DFT results

orthorhombic InNb2Ta in Cmmm by r2SCAN meta-GGA => average interband dielectric loss factor ε″ over the 800–2500 nm band 34
orthorhombic NiBaSi in Pnma by r2SCAN meta-GGA => average interband dielectric loss factor ε″ over the 800–2500 nm band 30
tetragonal BiHf2Sc2Sb in I4mm by r2SCAN meta-GGA => average interband dielectric loss factor ε″ over the 800–2500 nm band 28
orthorhombic In6Ni3Pr in Pmmn by r2SCAN meta-GGA => average interband dielectric loss factor ε″ over the 800–2500 nm band 31
trigonal In3Pd4Hf2 in P-3m1 by r2SCAN meta-GGA => average interband dielectric loss factor ε″ over the 800–2500 nm band 33
orthorhombic Pd2Nb in Immm by r2SCAN meta-GGA => average interband dielectric loss factor ε″ over the 800–2500 nm band 26
orthorhombic Rh2FeCr in Pmmm by r2SCAN meta-GGA => average interband dielectric loss factor ε″ over the 800–2500 nm band 65
orthorhombic AlRuTi in Cmcm by r2SCAN meta-GGA => average interband dielectric loss factor ε″ over the 800–2500 nm band 24
HfRh2 in Cmmm by r2SCAN meta-GGA => average interband dielectric loss factor ε″ over the 800–2500 nm band 35
Pd8InSb2 in C2/m by r2SCAN meta-GGA => average interband dielectric loss factor ε″ over the 800–2500 nm band 39
orthorhombic PtRuFeTa in Pmmm by r2SCAN meta-GGA => average interband dielectric loss factor ε″ over the 800–2500 nm band 26
monoclinic Pd7La3Si4 in C2/m by r2SCAN meta-GGA => average interband dielectric loss factor ε″ over the 800–2500 nm band 35
orthorhombic Ta4Ge2C in Pbam by r2SCAN meta-GGA => average interband dielectric loss factor ε″ over the 800–2500 nm band 29
tetragonal ordered BaZn2Ge1.5Si0.5 in P-4m2 by r2SCAN meta-GGA => average interband dielectric loss factor ε″ over the 800–2500 nm band 16
orthorhombic GaRh5Nb2 in Pbam by r2SCAN meta-GGA => average interband dielectric loss factor ε″ over the 800–2500 nm band 38
orthorhombic Fe5Ca2B4 in Fmmm by r2SCAN meta-GGA => average interband dielectric loss factor ε″ over the 800–2500 nm band 23